Formula & Space group & Theory & Nv at 300 K [per cm³] & Splitting between the top valence band and the next same-spin band [eV] & Absolute VBM↑–VBM↓ separation [eV] \\
\hline
KAgCoBr4 & I-4 & r2SCAN+U+rVV10 & 7.4e+19 & 0.35 & 0.03 \\